{"formula": "Ge5S3Se6Te", "sg": "P3m1", "xc": "rev-vdW-DF2", "formation energy [eV/atom]": -0.16}
{"formula": "Fe2Al3Si", "sg": "Fd-3m, cubic", "xc": "r²SCAN", "D(E) averaged from about 0.4 eV below to about 0.4 eV above E_F [states/eV per atom]": 0.532}
{"formula": "cupric sulfide", "sg": "C2/m, monoclinic", "xc": "HSE", "remark": "doubtful: it includes the strain energy of another functional's geometry", "formation energy [eV/atom]": -0.11, "experiment": "CuS (covellite, P63/mmc): formation enthalpy = -53.1 kJ/mol (298.15 K)"}
{"formula": "MnFe4Pt3Pd4", "sg": "Pmmm, orthorhombic", "xc": "r²SCAN", "remark": "not the ground state", "D(E) averaged from about 0.4 eV below to about 0.4 eV above E_F [states/eV per atom]": 0.640, "spin polarization near E_F [%]": -53.31, "modulus of rigidity (Hill average) [GPa]": 70.30, "Young's modulus (Voigt–Reuss–Hill average) [GPa]": 187.7, "largest atomic spin magnetic moment [Bohr magnetons]": 4.114, "Poisson's ratio from the Hill-averaged bulk and shear moduli": 0.335}
{"formula": "ZrPdGe", "sg": "Pnma, orthorhombic", "xc": "GGA-PBEsol", "compression modulus [GPa]": 167}
{"formula": "palladium(II) selenide", "sg": "Fm-3m, cubic", "xc": "LDA (VWN)", "D(E) averaged from about 0.2 eV below to about 0.2 eV above E_F [states/eV per atom]": 0.574, "avg. Fermi velocity v_F [10⁵ m/s]": 9.449}
{"formula": "molybdenum tetrabromide", "sg": "C2/m, monoclinic", "case": "+0.8% uniaxial strain along [001]", "xc": "rVV10", "largest atomic spin magnetic moment [Bohr magnetons]": 0.757, "total energy per atom referenced to zero strain [meV/atom]": 0.085, "uniaxial tensile stress (negative in compression) [GPa]": 0.123}
{"formula": "V5CrAs4", "sg": "P4/m", "xc": "GGA-PBE", "a-axis lattice constant [Å]": 9.443, "unit cell dimension c [Å]": 3.319}